Q: What does harmonic transition-state theory on RPBE//rev-vdW-DF2 give for the reaction AlCpCl* → AlCl* + (Cp)* on Al/Ir-terminated IrAl(110) (remark: an adsorbate's ring lies on the surface, and has nearly left its metal)?
A: The log10 of the forward rate constant in s⁻¹ at 200 °C is 9.6, the log10 of the forward rate constant in s⁻¹ at 300 °C is 10.3 and the log10 of the forward rate constant in s⁻¹ at 400 °C is 10.8.

Task: estimate the rev-vdW-DF2 result for atomic H adsorbed on Al-terminated RuAl(100) precovered with 2.5 acac per nm² (1.61 nm² cell, acac: acetylacetonate) (remark: this method missed its lab check on clean surfaces).
Answer: formation energy referenced to gas-phase H2 -0.28 eV

Q: What does RPBE on rescaled r2SCAN geometries give for a freestanding 1.16 nm (010) film of Cu3Al (Pmmn) (a shorter than b, 9 atomic layers, Al/Cu-terminated on both faces, 300 K, current along [100]) (remark: not checked against measurements)?
A: The ballistic conductance per unit width for a Fermi level shift of -0.2 eV is 14.6 G₀/nm, the ballistic conductance per unit width for a Fermi level shift of -0.1 eV is 14.2 G₀/nm, the ballistic conductance per unit width for a Fermi level shift of +0.1 eV is 13.3 G₀/nm and the ballistic conductance per unit width for a Fermi level shift of +0.2 eV is 13.2 G₀/nm.

Q: What does HSE06-D3(BJ)//r2SCAN+rVV10 give for the reaction B-N-H* + BCl3 → B-N-BCl2* + HCl (next cycle's ligand exchange; following N-H* + BCl3 → N-BCl2* + HCl and then N-BCl2* + NH3 → N-BCl(NH2)* + HCl and then N-BCl(NH2)* + NH3 → N-B(NH2)2* + HCl; the grafted B is bonded to one NH of the surface) on β-Si3N4(0001) slab with 6.0 NH2 and 6.0 NH surface sites per nm² (calculated in a cell of 1.50 square nanometers) (remark: r2SCAN+rVV10 missed its lab check on barriers)?
A: The transition-state energy above the adsorbed reactants is 0.35 eV, the ETS relative to the separated reactants is -1.30 eV, the reverse energy barrier from the product state before desorption is 0.25 eV and the overall barrier for reaction and desorption, taken as the largest uphill energy difference from any earlier to any later state is 0.93 eV.

Q: What does r²SCAN give for Mn-doped wurtzite ZnO with Mn on 4.17% of cation sites (zero external stress, random alloy modelled by one Zn46Mn2O48 SQS) (remark: not checked against measurements; the gap is narrow, which makes responses unsure)?
A: The ε⊥^S (static, E ⊥ c) is 9.08 and the c-axis static dielectric constant, strain-clamped is 9.90.

Q: What does HISS give for Al substituting for Si near the SiO2/Al0.25Ga0.75N interfaces on both polar faces (a-SiO2/Al0.25Ga0.75N(000-1) N-face, interface 2, 5.7 Å into the a-SiO2, site bonded to 4 O) (remark: one site in one model; a metastable level in HSE06; the same calculation in HSE06 missed its lab check)?
A: The Fermi level position above the Al0.25Ga0.75N VBM where the stable charge state changes between +1 and 0 is 0.96 eV.

Task: estimate the HSE06-D3(BJ)//r2SCAN+rVV10 result for the etch step (*Cl)3(*O)(*OH)ZrCl → the surface without it + ZrCl4(g) (ZrCl4 leaving; once the site has reacted with 4 HCl) on bare monoclinic ZrO2(001) (1.07 nm² cell) (remark: not checked against measurements; the products lie above the transition state; the saddle covers only part of the step; the surface is metastable, as it has a lower form).
Answer: activation energy Ea 2.04 eV and overall reaction barrier, taken as the greatest climb from any state to a later one on the energy profile including desorption 3.03 eV

Task: estimate the r2SCAN+rVV10 result for a substrate-free ZrO2 film 6 cation layers thick, cut parallel to the (001) plane of the monoclinic P21/c crystal (2×1 surface cell, unpassivated surfaces, 1 Nb_Zr and 1 N_O co-doping per 54 Å² supercell, dopants in the next-to-outermost cation layer) (remark: not checked against measurements).
Answer: mean effective co-ordination number of niobium 4.7, mean Nb bond distance 1.954 angstrom, mean net atomic charge of Nb from Bader analysis 2.71 e, mean number of cations bound to N 3, mean N bond distance 2.080 angstrom and mean net atomic charge of N from Bader analysis -1.54 e

Q: What does RPBE on r2SCAN geometries give for interstitial Mg in amorphous TaB2 (geometry-optimized from the largest cavities, site average) (remark: the same calculation in r2SCAN missed its lab check; a learned potential made the glass; other atoms move most in some hops; some hops don't start from their lowest state; single hops understate the barrier to diffusion)?
A: The smallest single-jump activation barrier is 1.74 eV and the solution energy at the saddle point of the lowest-barrier hop, relative to bulk Mg is 3.11 eV.

Q: What does r2SCAN+rVV10 give for the etch step (*Si)(*SiH)SiF2 + H2O2(g) → (*SiH)SiF2(OH) + *Si(OH) (H2O2 breaking the Si-Si back bond; once the site has reacted with 1 HF) on Si(110) surface with each topmost Si atom bonded to one H atom (computational cell spanning 1.25 nm² in the surface plane) (remark: not checked against measurements)?
A: The reactant adsorption energy (negative if bound) is -0.36 eV and the reaction energy from separated reactants to product is -5.91 eV.

Q: What does rev-vdW-DF2 give for the reaction Al(acac)(CH3)* → Al(acac)* + CH3* on Al-terminated Ni2Al3(10-11) (acac: acetylacetonate) (remark: this method puts whole depositions too far uphill)?
A: The reaction energy with each species adsorbed separately is 0.38 eV.

Q: What does HSE06-D3(BJ)//r2SCAN+rVV10 give for the etch step COF2(g) → COF (on 1 As) + F (on 1 In) (COF2 breaking its C-F bond) on clean InAs(110) surface (simulation cell with a 1.57 nm² cross-section parallel to the surface) (remark: not checked against measurements; a higher saddle may lie on the way; the path starts from an adduct; the saddle covers only a later part of the step; the saddle covers only part of the step)?
A: The barrier height for the reverse reaction is 1.08 eV.

Task: estimate the HSE06 on r2SCAN geometries result for an O atom (bonded to 3 In and 1 Zn; 3.16 Å from the defect) at an O vacancy (charge +2; the missing O was bonded to 2 In, 1 Ga and 1 Zn; nearest metals In at 2.3 Å, Zn at 2.5 Å, Ga at 2.8 Å, In at 2.8 Å and Ga at 3.0 Å) in amorphous mixed oxide of indium, gallium and zinc in the atomic proportions 1:1:2 (remark: such values missed their lab check; a learned potential made the glass).
Answer: ¹⁷O quadrupole coupling constant (C_Q) -3.02 MHz

Q: What does transition-state theory on HSE06-D3(BJ)//r2SCAN+rVV10 with a ωB97M-V cluster correction give for the etch step (*Ge)2(*GeH)Ge(OH) + HF(g) → (*Ge)2GeF(OH) + *GeH2 (HF breaking the Ge-Ge dimer bond) on H/Ge(100)-(2×1) with H-Ge-Ge-H dimers (computational cell spanning 1.28 nm² in the surface plane) (remark: r2SCAN+rVV10 missed its lab check on barriers)?
A: The log10 of the elementary-step rate per free surface site in s⁻¹ from the gas at p = 1 Torr and T = 25 °C is -14.5, the log10 of the elementary-step rate per free surface site in s⁻¹ from the gas at p = 1 Torr and T = 250 °C is -7.1, the log10 of the elementary-step rate per free surface site in s⁻¹ from the gas at p = 1 Torr and T = 600 °C is -3.0, the log10(k/s⁻¹) for barrier crossing from the adsorbed state at 25 °C is -13.7, the log10(k/s⁻¹) for barrier crossing from the adsorbed state at 250 °C is -2.3 and the log10(k/s⁻¹) for barrier crossing from the adsorbed state at 600 °C is 3.8.

Q: What does r2SCAN+rVV10 give for the band of the C-C stretch of CH bonded to two C and Pt (mixed with the bend of CH bonded to two C and Pt; C-C stretch of CH3 bonded to C; the 3rd highest in wavenumber of 3 such; one mode per cell) at the reacting site after the step Pt(MeCp)Me3 → Pt(MeCp)Me2* + Me* on Ru(0001) covered by a quarter monolayer of hcp-hollow O in a (2×2) structure (cell covering 1.0 square nanometres) (remark: not checked against measurements; the product may have lower forms)?
A: The per-cell infrared absorption intensity for light polarized normal to the surface is 1.1 km/mol.

Q: What does DD-PBE0 on HSE06 geometries give for the complex formed by F on the O site and Al on the Ge site (F(O)–Al(Ge)) in quartz-type germanium dioxide (charge +1, spin 1/2, about C1 symmetry, nucleus: Al with 3 O at 1.68 to 1.82 Å and 1 F at 1.77 Å, part of the defect, 1.82 Å from the atom with the most spin) (remark: HSE06, which gave the structure, may spread the hole too far; the isotropic part lacks core polarization)?
A: The ²⁷Al isotropic hyperfine coupling constant is -29.0 MHz and the ²⁷Al anisotropic hyperfine constant b (A∥ = a + 2b) is 1.31 MHz.

Q: What does LAK on r2SCAN geometries give for an O atom (bonded to 1 Ga and 3 Zn; 3.49 Å from the defect) at interstitial H (charge -1; as a hydroxyl; nearest metals Ga at 2.5 Å, Zn at 2.5 Å, In at 3.0 Å, In at 3.0 Å and Ga at 3.0 Å) in amorphous mixed oxide of indium, gallium and zinc in the atomic proportions 1:3:6 (remark: such values missed their lab check; a learned potential made the glass; it may ionize in a larger cell; metals trap two of the electrons, and in HSE06 such forms are almost never as stable as charge +1)?
A: The ¹⁷O quadrupole coupling constant (C_Q) is -2.45 MHz.

Task: estimate the r2SCAN+rVV10 result for the band of the rock of CH3 bonded to Si (the highest in wavenumber of 3 such; 3 modes per cell) at the reacting site before the step O-SiMe3* + ZrCp(NMe2)3 → O-Zr(C5H5)(NMe2)2* + SiMe3(NMe2) (earlier: SiMe3(NMe2) binds at O-H and loses NMe2 as HNMe2) on (101)-oriented alpha-cristobalite SiO2 with 4.9 Q3 Si-OH surface sites per nm² (cell covering 1.6 square nanometres) (remark: such values missed their lab check in r2SCAN+rVV10).
Answer: lowest harmonic frequency in the band 852 cm⁻¹, highest harmonic frequency in the band 875 cm⁻¹, harmonic vibrational frequency for an electric field normal to the surface 873 cm⁻¹ and harmonic IR band position for light polarized parallel to the surface 857 cm⁻¹

Q: What does r2SCAN+rVV10//rev-vdW-DF2 give for MoF6/Si-terminated Mo3Si(110) with an Mo precoverage of 17.7 nm⁻² (1.35 nm² of surface per periodic cell) (remark: the same calculation in rev-vdW-DF2 missed its lab check on clean surfaces; it may split as it lands; it binds differently on the clean surface)?
A: The ΔE_ads relative to the clean surface (positive = weaker adsorption) is -3.90 eV.

Task: estimate the RPBE ΔSCF on r2SCAN+rVV10 geometries result for a surface Ta atom (bonded to 5 N, and to N of the adsorbate; 0.7 Å below the adsorbate-free surface's top heavy atom) beside intact adsorbed trisilylamine on bare cubic TaN(100), distorted (coverage 0.65 per nm²) (remark: its lab check passed, but had no case like this; the thin slab distorts; the surface is metastable, as it has a lower form; the slab is probably too thin, so it may be 0.4 eV off; its calibration, in a metal, may not carry over; at best metastable, as a reacted form is lower; a bond of the surface opens).
Answer: binding energy of the Ta 4f7/2 photoemission line (zero at the Fermi level, calibrated using one measured line) 23.65 eV

Q: What does HSE give for interstitial Au in wurtzite GaN (P63mc) (charge +2, spin 1/2, about Cs symmetry, nucleus: Ga with 4 N at 1.90 to 2.01 Å and 1 Ga at 2.73 Å, 5.69 Å from the atom with the most spin) (remark: the isotropic part lacks core polarization)?
A: The principal value of A(⁶⁹Ga) closest to zero is -4.02 MHz, the ⁶⁹Ga principal hyperfine coupling constant (second largest in magnitude) is -4.51 MHz and the largest-magnitude principal value of the ⁶⁹Ga hyperfine tensor is -5.35 MHz.

Q: What does transition-state theory on PBE0-D3(BJ) give for the gas-phase reaction Pt(Me-amd)2 + H2O → Pt(OH)(Me-amd) + HMe-amd (Me-amd: N,N'-dimethylacetamidinato) (remark: not checked against measurements; the saddle lies below the separated products; the barrier from the reactants' complex may be much higher)?
A: The log10(k′/s⁻¹), with k′ the pseudo-first-order rate constant at 100 Pa co-reactant and 300 °C is -4.1 and the log10(k′/s⁻¹), with k′ the pseudo-first-order rate constant at 100 Pa co-reactant and 400 °C is -2.9.

Task: estimate the ωB97X-D3(BJ) result for the ligand-exchange pathway from RhCl(CO)2 + In(CH3)3 to Rh(CH3)(CO)2 + In(CH3)2Cl in the gas phase.
Answer: length of the first reactant's rhodium–chlorine bond undergoing reaction 2.24 angstrom, Mayer bond order (MBO) of the reactive Rh–Cl bond in the first reactant 0.84, Rh partial charge in the first reactant (Hirshfeld scheme) 0.27 e, In–C bond length (reacting bond, second reactant) 2.15 angstrom, Mayer bond order of the reacting In-C bond in the second reactant 1.03 and q_Hirshfeld(In) in reactant 2 0.60 e

Q: What does rev-vdW-DF2 give for the reaction 19/13 ZrAl3(s) + ZrCpCl3(g) → 11/13 Al4C3(s) + 32/13 ZrC(s) + 1/2 [AlCl3]2(g) + 5/2 H2(g) (remark: this method missed its lab check, putting depositions too far uphill)?
A: The ΔE_rxn (electronic) is -1.94 eV, the thermodynamic driving force as ΔG of reaction at 200 °C, each gas at 1 bar is -3.41 eV, the thermodynamic driving force as ΔG of reaction at 300 °C, each gas at 1 bar is -3.58 eV and the thermodynamic driving force as ΔG of reaction at 400 °C, each gas at 1 bar is -3.75 eV.

Task: estimate the r²SCAN result for interstitial Zr in amorphous TaC (geometry-optimized from the largest cavities, site average) (remark: a learned potential made the glass).
Answer: Bader charge of Zr at its equilibrium site 1.64 e, atomic volume of Zr at its relaxed site from Bader analysis 13.0 Å3, magnetic moment of Zr at rest (not at a saddle point) 0 Bohr magnetons and d_min(Zr–X) at rest, X = any neighbouring atom 2.21 angstrom

Task: estimate the rev-vdW-DF2 result for the reaction SiH4* → SiH3* + H* on Si-terminated IrSi(011) (axes b < a < c) precovered with 2.5 CH2CHCH2 per nm² (1.57 nm² cell) (remark: this method missed its lab check on clean surfaces' barriers; any barrier to entering the layer is left out).
Answer: ETS relative to the gas-phase reactant -0.18 eV

Task: estimate the r2SCAN+rVV10//rev-vdW-DF2 result for HI adsorbed on I-precovered Ir(111) with 5.8 I atoms per nm² (1.03 nm² of surface per periodic cell) (remark: the same calculation in rev-vdW-DF2 missed its lab check on clean surfaces).
Answer: adsorption energy E_ads (negative = bound) -0.91 eV

Q: What does PBEsol on r2SCAN+rVV10 geometries give for perovskite BaTiO3 containing 2 K-for-Ba substitution(s) and 1 O vacancy among 8 formula units (lowest-energy configuration found, zero stress, space group Cm, pseudocubic axes with a ≤ b ≤ c) (remark: not checked against measurements)?
A: The ⟨Z*aa⟩ of Ba is 2.70 e, the average Z*bb(Ba) is 2.70 e, the average c-axis Born charge of barium is 2.90 e, the ⟨Z*aa⟩ of K is 1.15 e, the average Z*bb(K) is 1.15 e and the average c-axis Born charge of potassium is 1.22 e.

Task: estimate the ωB97M(2) with measured sublimation enthalpies and rev-vdW-DF2's formation energy of the solid result for the reaction 5 MoCl5(g) + 3 SiCl4(g) + 37/2 H2(g) → Mo5Si3(s) + 37 HCl(g) (remark: the same calculation in ωB97M-V missed its lab check).
Answer: enthalpy of reaction at 298 K 2.47 eV

Q: What does r2SCAN ΔSCF on r2SCAN+rVV10 geometries give for a surface Co atom (bonded to H and 9 Co, and to N of the adsorbate; 0.2 Å above the adsorbate-free surface's top heavy atom) beside the adsorbed product of the step NH3 → NH2* + H* (NH3 dissociates at a bond to H) on clean Co(0001) (coverage = 1.19/nm2) (remark: the product may have lower forms; about the mean of a spin-split line)?
A: The EB(Co 2p3/2) − EB(substrate Co 2p3/2) is -0.01 eV, the initial-state part of BE(Co 2p3/2) − BE(substrate Co 2p3/2) is -0.09 eV and the final-state term of ΔEB(Co 2p3/2) relative to the substrate peak is 0.08 eV.

Q: What does r²SCAN give for interfacial Mo in the Rh(111)/N-TiN(111) coincidence interface (N-terminated TiN) (1 solute per 1.00 nm², 16:13 surface unit cell match, twist angle 13.9°, TiN strain -0.4% and -0.4%) (remark: this method missed its lab check; an idealized interface, with no sites tried inside the TiN; the host has moments that may be an artifact)?
A: The solute-induced change in the work of separation per solute atom in the Rice-Wang model, solute on the Rh side after fracture (negative = embrittling) is 0.17 eV and the change in work of separation per area for cleavage that leaves the solute on rhodium is 0.03 J/m2.

Task: estimate the LC-ωPBE-D3(BJ)/SMD//B3LYP-D4 result for the wet chemical oxidation of the Ge-Si bond in SiGe (cluster model GeH2F-SiH3) by aqueous H2O2 (reactants plus 3 explicit H2O, etchant conc. 1 M, multistep oxidative route) (remark: this method missed its lab check; ωB97M-V's barriers for Ge and SiGe are far above those from measured etch rates).
Answer: activation free energy at 25 °C (largest rise from the reactants or any earlier minimum) 123.5 kJ/mol and log₁₀(k_TST/s⁻¹) per bond (25 °C, [etchant] = 1 M) -8.8